OH-terminated amorphous SiO$_{2}$ (4.1 OH nm⁻²), O atom (in O2S; bonded to S, and to Si of the surface; accepting an H bond from O) of reacted SO2 (inserted into a surface Si-O bond), coverage 0.69 per nm²; PBEsol ΔSCF on r2SCAN+rVV10 geometries (remark: not checked against measurements; one small patch, and a learned potential made the glass; the surface is metastable, as it has a lower form; other products may be lower); core-level O 1s binding-energy shift (relative to O bonded to S in gaseous SO2): -0.96 eV
Si$_{0.5}$Ge$_{0.5}$(100) with all dimers as OH–Si–Ge–H, alternating in orientation along the row, O atom (bonded to 2 Si of the surface; accepting an H bond from O) of reacted H2O2 (split into O (on Si), OH (on Si) and H2O (with OH from the slab, with no bond to the surface)), coverage 0.82 per nm²; r2SCAN ΔSCF on r2SCAN+rVV10 geometries (remark: not checked against measurements; one random arrangement of the alloy; other products may be lower); core-level O 1s binding-energy shift (relative to O bonded to H and O in gaseous H2O2): -5.03 eV; initial-state part of the O 1s shift (relative to O bonded to H and O in gaseous H2O2): -1.37 eV; final-state (screening) part of the O 1s shift (relative to O bonded to H and O in gaseous H2O2): -3.66 eV